First-principles data

Q: What does r2SCAN-D4//ωB97X-D3(BJ) give for the gas-phase ion-pair formation e⁻ + TiCl2(NMe2) → TiCl(NMe2)⁺ + Cl⁻ + e⁻ (remark: not checked against measurements)?
A: The thermochemical threshold energy at 0 K is 8.08 eV.

Task: estimate the r2SCAN result for an O atom (bonded to 2 In and 1 Zn; to 2 In and 2 Zn without the defect; 2.71 Å from the defect) at an O vacancy (charge 0; the missing O was bonded to 1 In and 3 Zn; nearest metals In at 1.5 Å, Zn at 1.5 Å, Zn at 2.4 Å, Zn at 2.9 Å and In at 3.5 Å) in non-crystalline In–Ga–Zn oxide with [In]:[Ga]:[Zn] = 5:1:6 (remark: such values missed their lab check; a learned potential made the glass; it may ionize in a larger cell).
Answer: quadrupole coupling C_Q of ¹⁷O 5.66 MHz and field-gradient asymmetry η 0.47

Q: What does r2SCAN give for a self-supporting film (orientation (010), thickness 1.84 nm) of NiSi (nickel monosilicide) [Pnma] (11 atomic layers, with 3.5 H atoms/nm² adsorbed in an ordered layer on the top face, 300 K, current along [100], by projection on atomic spheres)?
A: The share of the ballistic conductance (layer 6 from the top, Ni/Si) is 9.1 %, the share of the ballistic conductance (layer 7 from the top, Ni/Si) is 9.1 %, the share of the ballistic conductance (layer 8 from the top, Ni/Si) is 8.9 %, the share of the ballistic conductance (layer 9 from the top, Ni/Si) is 8.8 %, the share of the ballistic conductance (layer 10 from the top, Ni/Si) is 9.2 % and the share of the ballistic conductance (layer 11 from the top, Ni/Si) is 11.8 %.

Q: What does transition-state theory on PBE0-D3(BJ) give for the gas-phase reaction Ti(NHMe)(OMe)3 → TiH(OMe)3 + HN=CH2 (remark: not checked against measurements; the saddle lies below the separated products)?
A: The log10 of the high-pressure rate constant in s⁻¹ (200 °C) is -10.2, the log10 of the high-pressure rate constant in s⁻¹ (300 °C) is -6.2 and the log10 of the high-pressure rate constant in s⁻¹ (400 °C) is -3.4.

Task: estimate the LDA result for wz-GaN with a cation-site Sc concentration of 50% (stress-free, one quasi-random Ga24Sc24N48 cell) (remark: not checked against measurements).
Answer: electromechanical coupling kt² 31.8 %

Task: estimate the r2SCAN+rVV10 result for the band of the Si-B stretch of BH2 bonded to Si (mixed with the motion of the slab's own bonds; one mode per cell) at the reacting site after the step BH3(g) → BH2* + H* (at the two atoms of one dimer (bare Si and bare Si)) on clean (2 × 1) Si(001) surface (2.4 nm² cell) (remark: not checked against measurements; this method's intensities are noisy on Si and Ge, and weak ones by twofold or more; the product may have lower forms).
Answer: infrared intensity (per cell, field normal to the surface) 0.9 km/mol

Q: What does RPBE on rescaled PBEsol geometries give for the [011] step on the (100) surface of Al (aluminum) [Fm-3m] (unreconstructed, one layer high) (remark: the same calculation in r2SCAN+rVV10 missed its lab check; not converged with the slab's thickness or the k-mesh)?
A: The step formation energy per length (extrapolated to an isolated step from terraces 4.3 to 15.6 Å wide) is 31.7 meV/Å.

Q: What does PBEsol give for cleavage through a sheet of P on Co sites in the (0001) plane of Co [P63/mmc] (4.78 P per nm² or 1 per 4 primitive cells of the plane, neutral cell, cut between atomic planes 1.98 Å apart)?
A: The traction (at a rigid opening of 2.2 Å) is 4.82 GPa.

Q: What does PBEsol ΔSCF on r2SCAN geometries give for a carbon substitutional on oxygen next to a carbon substitutional on silicon (C_O–C_Si) in quartz (silica) [P3_221] (charge 0, atom: Si with 3 O at 1.62 to 1.64 Å and 1 C at 1.88 Å, 1.3 Å from the defect) (remark: such values missed their lab check; the frozen core may make Si's shifts 10 to 20% too large)?
A: The core-level Si 2p binding-energy shift (relative to the perfect crystal) is -0.50 eV.

Task: estimate the RPBE ΔSCF on r2SCAN+rVV10 geometries result for a Si atom (bonded to 3 H and N; one of 3 alike) of intact adsorbed trisilylamine on Ir(111), with a quarter layer of O in fcc hollows (2×2) (coverage 0.98 per nm²) (remark: not checked against measurements; at best metastable, as a reacted form is lower).
Answer: core-level Si 2p3/2 binding-energy shift (relative to Si bonded to 3 H and N in gaseous SiH3(NSi2H6), after adding the adsorbate-free surface's work function) -1.01 eV

Q: What does scalar-relativistic r2SCAN give for the isolated neutral Li–As diatomic system (lowest electronic state found)?
A: The highest occupied orbital energy (1.4 Å apart) is -5.30 eV, the highest occupied orbital energy (1.5 Å apart) is -4.60 eV, the highest occupied orbital energy (1.6 Å apart) is -4.41 eV, the highest occupied orbital energy (1.8 Å apart) is -4.10 eV and the highest occupied orbital energy (2 Å apart) is -4.01 eV.

Q: What does r2SCAN+rVV10 give for polar orthorhombic (Pca21) HfO2 with Ca on 3.12% of the cation sites and compensating vacancies on 1.56% of the O sites ((111) film at -2% biaxial strain, one quasi-random Hf31CaO63 cell, uniform polarization reversal with the polar and spacer layers swapping roles)?
A: The volume per cation site (at the transition state) is 33.16 Å³ and the calculated band gap (at the transition state) is 4.37 eV.

Q: What does HSE06 give for a zinc antisite on the gallium site next to interstitial hydrogen (Zn_Ga–H_i) in InGaZnO4 (IGZO) [P2/m] (with its cations ordered, in its lowest form at each charge) (remark: the supercell may bias an open shell's anisotropy; not checked against measurements)?
A: The slope of the formation energy with tensile biaxial strain in the (001) plane (charge +1, Fermi level at the valence band top) is 32 meV/% and the slope of the formation energy with tensile strain under uniaxial stress along [100] (charge +1, Fermi level at the valence band top) is 7 meV/%.

Task: estimate the r2SCAN with HSE06 band edges result for a sulfur substitutional on nitrogen (S_N) in hexagonal indium nitride (with the pure elements as reservoirs) (remark: an unsure finite-size correction; not converged with the cell's size; not checked against measurements).
Answer: formation energy with Fermi level in mid gap -1.87 eV and most stable charge with Fermi level in mid gap 1 e

Task: estimate the rev-vdW-DF2 result for the decomposition of the SiCl adsorbate to Cl and Si adatoms on silicon-terminated tetragonal WSi2(112).
Answer: Si-Cl distance in the transition state (breaking bond) 2.27 Å, magnitude of the transition state's imaginary frequency (rigid slab) 100 cm-1, net Bader charge on the adsorbate in the transition state -0.24 e and zero-point correction to the forward barrier -0.02 eV

Q: What does PBEsol give for wurtzite AlN with Be on 25% of the cation sites and Ge on 25% of the cation sites (stress-free, one quasi-random Al24Be12Ge12N48 cell) (remark: the same calculation in r2SCAN+rVV10 missed its lab check)?
A: The optical permittivity perpendicular to c is 5.04 and the optical permittivity along c is 5.25.

Q: What does CCSD(T)//ωB97X-D3(BJ) give for the gas-phase reaction NH3 + cyclo[OSiH2OSiH2OSiH2OSiH2] → NH2SiH2OSiH2OSiH2OSiH2OH (second reactant: a molecular model of a siloxane ring of four Si; surface modeled: silica) (remark: not checked against measurements)?
A: The reaction enthalpy at 298 K is 44.3 kJ/mol.

Q: What does r2SCAN on HSE06 geometries give for interstitial tantalum (Ta_i) in β-silicon nitride (charge 0, spin 1/2, about S6 symmetry)?
A: The net spin on all the N atoms is 0.22 electrons, the net spin on all the Si atoms is 0.02 electrons and the net spin on all the Ta atoms is 0.76 electrons.

Q: What does r2SCAN+rVV10//rev-vdW-DF2 give for hydrogen transfer to the surface (SiH2Cl2* → SiHCl2* + H*) on Si-terminated CoSi2(111) with an initial Si adatom density of 16.1 nm⁻² (1.12 nm² cell) (remark: the same calculation in rev-vdW-DF2 missed its lab check on clean surfaces' barriers; the clean surface's value is doubtful; it binds differently on the clean surface)?
A: The energy of the transition state less that on the clean surface, both relative to the gas is 0.33 eV.

Task: estimate the LC-ωPBE-D3(BJ)/SMD//B3LYP-D4 result for the attack of HF2⁻ in water that breaks the Si-Si dimer bond (SiF-Si) of a nine-atom Si(100) cage capped with H (a silicon cluster model) (3 further explicit waters, etchant at 1 mol/L, associative path) (remark: this method missed its lab check).
Answer: Gibbs energy of the product complex relative to the separated reactants (25 °C) -88.9 kJ/mol

Q: What does rev-vdW-DF2 give for CHCHCHC adsorbed on Rh(111) with an O precoverage of 6.0 nm⁻² (1.01 nm² cell) (remark: this method missed its lab check on clean surfaces)?
A: The formation energy (against CH4(g) and H2(g)) is 4.67 eV and the change in adsorption energy from the clean surface (positive if weaker) is 0.97 eV.

Task: estimate the RPBE//r2SCAN+rVV10 result for the removal of one surface atom as CuI2(g) on initially bare Cu(110), after adsorbing 5.6 I per nm² (0.72 nm² cell) (remark: not checked against measurements; an upper bound).
Answer: removal energy (at the easiest site found, with any ligands taken from the surface) 2.82 eV

Task: estimate the r2SCAN-D4//ωB97X-D3(BJ) result for the gas-phase dissociative ionization e⁻ + AlMe(CF3) → Al(CF3) + CH3⁺ + 2 e⁻ (remark: not checked against measurements).
Answer: thermochemical threshold energy at 0 K 12.15 eV

Task: estimate the DD-r2SCAN result for a boron substitutional on beryllium (B_Be) in α-beryllium oxide (in its lowest form at each charge) (remark: not checked against measurements).
Answer: lowest principal value of the elastic dipole (positive if it expands the crystal) (charge -1, Fermi level at the valence band top) 1.4 eV, middle principal value of the elastic dipole (positive if it expands the crystal) (charge -1, Fermi level at the valence band top) 4.8 eV and highest principal value of the elastic dipole (positive if it expands the crystal) (charge -1, Fermi level at the valence band top) 17.6 eV

Q: What does r2SCAN + T-matrix and Boltzmann transport give for a sulfur substitutional on oxygen (S_O) in tetragonal germanium dioxide (neutral, 1e20 defects/cm³, averaged over directions) (remark: this method missed its lab check)?
A: The lattice thermal conductivity at 200 K is 65.3 W/(m K), the lattice thermal conductivity at 400 K is 30.9 W/(m K) and the lattice thermal conductivity at 600 K is 20.4 W/(m K).

Task: estimate the scalar-relativistic ωB97M-V result for an isolated pair of neutral Mo and Au atoms (lowest electronic state found, head-on collision, by centre-of-mass energy) (remark: not checked against measurements).
Answer: distance of closest approach (at 1000 eV) 0.733 Å and distance of closest approach (at 3000 eV) 0.536 Å

Q: What does ωB97X-D3(BJ) give for gaseous SiCl(SH)⁻ (doublet, anion of: chloro(sulfanyl)silicon)?
A: The zero-point energy is 0.276 eV.

Q: What does HSE06 give for fluorine interstitial defect in a-In-Zn-O, In/Zn = 2/1 (at a site where it rests at charge -1 as a fluoride ion, with F bonded to In at 2.10 Å, Zn at 2.22 Å, In at 2.47 Å, Fermi level at the conduction band minimum, against ½F2) (remark: a learned potential made the glass; not checked against measurements; one site in one model; includes a lasting rearrangement of the glass)?
A: The formation energy (charge -1) is -2.75 eV.

Task: estimate the HSE06 on r2SCAN geometries result for a Ga atom (neighbours O at 1.84, 1.84 and 1.85 Å; H at 1.73 Å; nearest metal Zn at 2.78 Å; 1.73 Å from the defect) at an O vacancy holding one H (charge 0; as H on metal; the missing O was bonded to 2 Ga and 1 Zn; nearest metals Ga at 1.9 Å, Ga at 2.0 Å, Ga at 2.5 Å, Zn at 2.5 Å and Zn at 3.1 Å) in amorphous Ga-Zn-O with Ga:Zn = 1:5 (remark: not checked against measurements; a learned potential made the glass; this method's Ga and In couplings were 30 to 70% too small in two measured radicals; the isotropic part lacks core polarization; this form is never the stable one in HSE06).
Answer: isotropic ⁶⁹Ga hyperfine coupling 35.6 MHz, principal ⁶⁹Ga hyperfine value (smallest in size) 32.4 MHz, principal ⁶⁹Ga hyperfine value (middle in size) 33.2 MHz and principal ⁶⁹Ga hyperfine value (largest in size) 41.3 MHz

Q: What does HISS give for hydrogen interstitial defect in a-Ga-Zn-O, Ga/Zn = 5/1 (174-atom sample no. 2, Fermi level at the conduction band minimum, against ½H2) (remark: a learned potential made the glass; not checked against measurements)?
A: The formation energy at the most stable site (charge +1) is 0.36 eV and the formation energy at the most stable site (charge -1, counting only the hydride at -1) is -0.17 eV.

Task: estimate the ωB97M-V//ωB97X-D3(BJ) result for the gas-phase dissociation AcOnBu⁺ (rearranged) → CH3C(O)OCH2 + nPr⁺ (rearranged) (parent molecule: butyl acetate) (remark: not checked against measurements; a structure keeps a stray imaginary mode).
Answer: dissociation energy at 0 K 1.94 eV

Task: estimate the RPBE//rev-vdW-DF2 result for Ti(cyclo[CCHCHCHCH])(N(CH3)2)3 adsorbed on Si-terminated C54-TiSi2(111) (remark: the same calculation in rev-vdW-DF2 missed its lab check; the surface itself rearranges).
Answer: formation energy (against Ti(s), CH4(g), NH3(g) and H2(g)) 12.84 eV